First-principles data

beta-gallium(II) sulfide (0001) (space group P6₃/mmc) by r2SCAN+rVV10 → surface energy 0.13 J/m2
ScNi₄Ge₂ (221) (space group P4₂/mnm), without spin polarization by r²SCAN → surface energy 1.71 J/m2
anatase titania (213) (space group I4₁/amd) by r²SCAN → surface energy 0.89 J/m2; vs experiment: TiO2 (anatase, I41/amd): mean surface energy = 0.74 J/m² (anhydrous surface)
BaCu₂Si (001) (space group Pmmn) by r²SCAN → surface energy 0.70 J/m2
InTeI (201̄) (space group P2₁/c) by r2SCAN+rVV10 → surface energy 0.18 J/m2
GdIn6GaSe20 (space group P21), (20-1) surface by r²SCAN → surface energy 0.04 J/m2
Rb₄K₄Hg₃CdTe₄ (110) (space group P4mm) by r2SCAN+rVV10 → surface energy 0.31 J/m2
HfMoSi (112) (space group Pnma) by r²SCAN → surface energy 2.45 J/m2
Sc₃Cu₄Au (111) (space group P4/mmm) by r²SCAN → surface energy 1.41 J/m2
VRu₂Ir₂ (010) (space group C2/c) by r²SCAN → surface energy 2.98 J/m2
Cu₂RhGeSe₄ (111) (space group I4̄2m) by r²SCAN → surface energy 0.33 J/m2
AcNi₂B₂ (103) (space group I4/mmm), without spin polarization by PBEsol → surface energy 1.50 J/m2
Rb3BiO3 (space group P213), (100) surface by r²SCAN → surface energy 0.32 J/m2
Th₂GeTe (0001) (space group R3̄m) by PBEsol → surface energy 1.06 J/m2
BeB₆C (201) (space group C2/m) by r²SCAN → surface energy 3.02 J/m2
YScSe₃ (103) (space group Fddd) by r2SCAN+rVV10 → surface energy 0.62 J/m2
Ga₄Te₃S (011̄8) (space group R3m) by r2SCAN+rVV10 (remark: perhaps lowered by a distortion) → surface energy 0.45 J/m2
Cs₂PdTl₂ (102) (space group I4/mmm) by r2SCAN+rVV10 → surface energy 0.32 J/m2
Ca6IrCu5As6 (space group P-62m), (10-11) surface by r²SCAN → surface energy 1.04 J/m2
Al7BN8 (space group Cm), (023) surface by r2SCAN+rVV10 → surface energy 2.42 J/m2
minium (lead(II,IV) oxide), (100) surface by r²SCAN → surface energy 0.32 J/m2
MgZnGe₂Te₅ (011̄4) (space group P3m1) by r2SCAN+rVV10 → surface energy 0.23 J/m2
NaGe₁₀MoTe₈Se₄ (112̄0) (space group P3m1) by r2SCAN+rVV10 → surface energy 0.48 J/m2
(CO₂)(SO₂F₂) (space group Cmm2), (112) surface by r2SCAN+rVV10 → surface energy 0.11 J/m2